DFT results

| Formula | Symmetry | System | Functional | Remark | Result |
|---|---|---|---|---|---|
| MoS2 | - | sheet, +2.4% biaxial strain in its plane | non-SCC DFTB+LJ (tight binding) | - | hole mass (harmonic mean over directions) 0.590 m_e; energy relative to the unstrained cell 23.61 meV/atom; mean in-plane stress, positive in tension 4.903 N/m |
| orthorhombic LiO6RbTa2 | No. 38 | biaxially strained by -3% in the (001) plane, cell otherwise fixed | DFT-PBE | doubtful | hole mass (harmonic mean over directions) 1.614 m_e |
| tetragonal BaHf2O6Sr | No. 123 | [110], [001] shear strain component = +1.5% | DFT-r2SCAN | doubtful | hole mass (harmonic mean over directions) 1.257 m_e |
| monoclinic HfO8Ta2Zn | No. 3 | - | DFT-PBE | doubtful | hole mass (harmonic mean over directions) 2.886 m_e |
| layered perovskite KLaO4Ti | - | +1.6% equibiaxial strain in (001) | DFT-r2SCAN | doubtful | hole mass (harmonic mean over directions) 5.355 m_e |
| tetragonal BCuS2 | No. 122 | -1.2% equibiaxial strain in (001) | GLLB-SC | - | hole mass (harmonic mean over directions) 0.596 m_e |
| orthorhombic HfZrO4 (hafnium zirconate) | No. 59 | +0.5% strain applied along the [100] axis | AM05 | doubtful | hole mass (harmonic mean over directions) 1.143 m_e |
| monoclinic GeO8TiZr2 | No. 8 | +2% equibiaxial strain in (100) | DFT-PBEsol | doubtful | hole mass (harmonic mean over directions) 6.362 m_e |
| monoclinic O4SiSn | No. 5 | -1.5% equibiaxial strain in (100) | DFT-PBE | - | hole mass (harmonic mean over directions) 2.144 m_e; energy relative to the unstrained cell 1.755 meV/atom; mean in-plane stress, positive in tension -0.784 GPa |
| hexagonal GeHfO4 | No. 186 | - | DFT-PBE | doubtful | hole mass (harmonic mean over directions) 3.031 m_e |
| Lu4AlNbO10 | Cc | - | r2SCAN+D3(BJ) | - | hole mass (harmonic mean over directions) 4.390 m_e |
| trigonal Mo2S3Se | No. 156 | biaxially strained by +1.6% in the (0001) plane, cell otherwise fixed | GFN1-xTB (tight binding) | doubtful: it relaxed to a cell whose proportions differ from the given one's by over 8% | hole mass (harmonic mean over directions) 1.235 m_e; energy relative to the unstrained cell 5.183 meV/atom; mean in-plane stress, positive in tension 2.736 GPa |